Q: What does HSE06 give for Ge_2O≡Ge dangling bond near the Ge(001)/Al2O3 interface (0.3 Å into the Ge from interface 2, the lower (001) face of Ge against Al2O3, total charge 0, reaction: Ge• + HF → Ge-F + H) (remark: one path at one site in one model; the released atom ends up bonded, not free; not checked against measurements)?
A: The reverse barrier is 0.21 eV.

Task: estimate the r2SCAN+rVV10 result for a vacuum-separated HfO2 (100) slab containing 8 cation planes and constructed from the tetragonal structure (space group P42/nmc) (reference cell for hkl: 3.6 × 3.6 × 5.2 Å, adsorbate loading per face: 3 HCl per 37 Å²) (remark: not checked against measurements).
Answer: mean bond length in cation layer 1 (counted from the surface, mean of both faces) 2.195 Å, mean bond length in cation layer 2 (counted from the surface, mean of both faces) 2.168 Å, mean bond length in cation layer 3 (counted from the surface, mean of both faces) 2.151 Å and mean bond length in cation layer 4 (counted from the surface, mean of both faces) 2.146 Å

Q: What does rev-vdW-DF2//r2SCAN+rVV10 give for the reaction Mo(CO)6 → Mo(CO)5* + CO* at a full inhibitor layer of butyltrihydroxysilane (bound by Si(nBu)(OH)3 → SiC4H11O3* + ½ H2; 5.4 per nm²) on bare W(110) surface (simulation cell cross-section 1.48 nm²) (remark: not checked against measurements; a structure isn't fully relaxed; from a constrained structure, not a true saddle; the inhibitors move aside, over an unknown barrier)?
A: The transition-state energy (relative to the separated reactants) is 8.03 eV, the activation barrier (from the adsorbed state) is 8.38 eV and the shift of the transition-state energy by the inhibitor (inhibited less uninhibited surface, each at its best site) is 12.87 eV.

Q: What does r2SCAN+rVV10//rev-vdW-DF2 give for the NO adsorbate layer on the mixed Mo–N termination of β-Mo2N(001) (cell cross-section 1.08 nm^2) (remark: not checked against measurements; the surface itself rearranges)?
A: The mean adsorption energy per adsorbate (negative if bound) (13.9 per nm²) is -2.42 eV, the mean adsorption energy per adsorbate (negative if bound) (14.8 per nm²) is -2.23 eV and the mean adsorption energy per adsorbate (negative if bound) (16.7 per nm²) is -2.00 eV.

Q: What does PBEsol ΔSCF on r2SCAN geometries give for the Mg_Zn–O_i pair in InGaZnO4 (P2/m) (Ga and Zn ordered in rows, charge +2, atom: Mg with 6 O at 1.92 to 2.39 Å, part of the defect) (remark: such values missed their lab check, which had only other elements; the frozen core may make Mg's shifts 10 to 20% too large)?
A: The core-level Mg 2p binding-energy shift (relative to Mg on Zn's site at charge 0) is 0.96 eV.

Q: What does r2SCAN + a Boltzmann size-effect model give for Ti3B4 (Immm) ((110) single crystal, in-plane transport perpendicular to [1-10], fully diffuse surface scattering (p = 0)) (remark: not checked against measurements; its bulk resistivity comes from a calculation that missed its lab check)?
A: The square-wire resistivity at 295 K (5 nm wide) is 67.0 μΩ cm, the square-wire resistivity at 295 K (10 nm wide) is 43.5 μΩ cm and the square-wire resistivity at 295 K (20 nm wide) is 31.2 μΩ cm.

Q: What does r²SCAN give for the Ge_Si–O_i pair in low quartz (SiO2) (q = 0) (remark: such values missed their lab check)?
A: The initial-state O 1s binding-energy shift from the perfect crystal (one atom 3.0 Å from the defect's centre) is 0.14 eV, the initial-state O 1s binding-energy shift from the perfect crystal (one atom 3.2 Å from the defect's centre) is -0.08 eV, the initial-state O 1s binding-energy shift from the perfect crystal (one atom 3.4 Å from the defect's centre) is 0.09 eV, the initial-state O 1s binding-energy shift from the perfect crystal (mean over 2 atoms 3.5 Å from the defect's centre, the lower in value of 2 sorts there) is -0.14 eV, the initial-state O 1s binding-energy shift from the perfect crystal (one atom 3.5 Å from the defect's centre, the higher in value of 2 sorts there) is 0.01 eV and the initial-state Si 2p binding-energy shift from the perfect crystal (one atom 3.6 Å from the defect's centre, the lower in value of 2 sorts there) is -0.01 eV.

Task: estimate the DD-r2SCAN result for the Al_In defect in bixbyite In2O3 (In site with 6 O ligands, mean bond length 2.18 Å, net spin moment 1 μB when the charge is +1 and 0 μB when it is 0, metastable geometry at charge +1) (remark: such barriers missed their lab check, and real ones can be far lower).
Answer: classical capture barrier from the configuration-coordinate curves (electron capture at charge +1) 0.29 eV

Task: estimate the LAK on r2SCAN geometries result for an O atom (bonded to 3 In and 1 Ga; 2.57 Å from the defect) at interstitial H (charge -1; as H on metal; nearest metals In at 1.9 Å, In at 1.9 Å, Ga at 2.5 Å, Ga at 2.6 Å and In at 3.2 Å) in amorphous In-Ga oxide (In:Ga = 2:1) (remark: such values missed their lab check; a learned potential made the glass; usually not the lowest form at this charge; includes a lasting rearrangement of the glass).
Answer: quadrupole coupling C_Q of ¹⁷O 2.26 MHz

Task: estimate the r2SCAN+rVV10//rev-vdW-DF2 result for the dissociation of adsorbed Pt(CH2CHCH2) into adsorbed Pt and CH2CHCH2 on the Si-terminated (011) surface of PtSi (lattice parameters b < a < c) (remark: this method puts whole depositions too far uphill).
Answer: reaction energy (each species adsorbed separately) 0.31 eV

Task: estimate the scalar-relativistic MP2 result for an isolated pair of neutral F and Al atoms (lowest electronic state found, relative to the separate atoms) (remark: not checked against measurements).
Answer: interaction energy (0.8 Å apart) 76.05 eV, interaction energy (0.9 Å apart) 41.07 eV, interaction energy (1 Å apart) 19.87 eV, interaction energy (1.1 Å apart) 7.458 eV, interaction energy (1.2 Å apart) 0.327 eV and interaction energy (1.3 Å apart) -3.668 eV

Q: What does r2SCAN+rVV10 give for the ligand transfer O* + Hhfac → O-H* + hfac*, which hands hfac to a top W atom (originally bonded to 5 O) on clean m-WO3(001) (1.08 nm^2 surface supercell) (remark: not checked against measurements)?
A: The adsorption energy before reaction (negative if bound) is -1.03 eV.